BeCu₂SiS₄ (No. 121) by HISS → computed band gap 3.28 eV
Ba₂Ca₂Zn₂AsPBi₂ (No. 8) by HSE06 → computed band gap 0.76 eV
MoReS₄ (No. 187), at p = 1.5 GPa by r2SCAN+rVV10 → computed band gap 0.00 eV
LaYAl₂O₆ (No. 44) by vdW-DF-cx → computed band gap 4.10 eV
SrPbF6 (R-3) by HSE06 → computed band gap 4.93 eV
LiSb₃O₄Cl₂ (No. 38) by HSE06 → computed band gap 2.94 eV
L12 TiAl₃ (No. 221), under uniaxial strain of -3% in the [110] direction, other dimensions fixed by revTPSS → computed band gap 0.00 eV [expt.: unstrained TiAl3 (phase not stated): band gap 0 eV (metallic, no gap)]
In4AlP3Sb2 (Imm2), on the lattice of Ga4AlP3Sb2 by r²SCAN → computed band gap 0.71 eV
In₃Al₂N₄As (No. 44), +0.8% equibiaxial strain in (001) by GGA-PBEsol → computed band gap 0.00 eV
K7NaO4 (Imm2) by HSE06 → computed band gap 1.94 eV
WP (No. 225) by LDA → computed band gap 0.00 eV [expt.: WP (B31, Pnma): band gap 0 eV (a metal, no gap)]
ReMoPSb₃ (No. 8) by HSE06 → computed band gap 0.00 eV
In₄AlGa₅As₈Bi₂ (No. 5) by B3LYP (remark: doubtful: the k-mesh, or the interpolation on it, may be too coarse) → computed band gap 0.18 eV
BaMn2F6 (P-31m), spins up-up-down by GW (G0W0@r2SCAN) → computed band gap 5.97 eV
C₁₀H₈Br₂I₂Sb₂Pt (No. 2) by HSE06+D3(BJ) → computed band gap 0.00 eV
W₂MoSe₆ (No. 187), at p = 2 GPa by r2SCAN+D3(BJ) → computed band gap 0.99 eV
CrTe2 (C2/m), spins up-up-down by r²SCAN → computed band gap 0.00 eV
ordered Hf₀.₅Zr₀.₅N (No. 12), +0.5% equibiaxial strain in (001) by GGA-PBEsol → computed band gap 0.00 eV
CsCl-type CdLa by r²SCAN → computed band gap 0.00 eV
Mg₄VO₅ (No. 87), uud state by PBE0-1/3 → computed band gap 4.67 eV
SrB₂S₄ (No. 148), +2% equibiaxial strain in (0001) by AM05 → computed band gap 2.94 eV
Na₂H₁₁PO₈ (No. 31), +3% uniaxial deformation along [100] by HSE06+D3(BJ) → computed band gap 7.12 eV
Ga₃N₂Sb (No. 146) by HSE06+D3(BJ) → computed band gap 0.00 eV
2H-CuAlO₂ (No. 194), +1.6% uniaxial deformation along [112̄0] by DD-r2SCANH → computed band gap 3.81 eV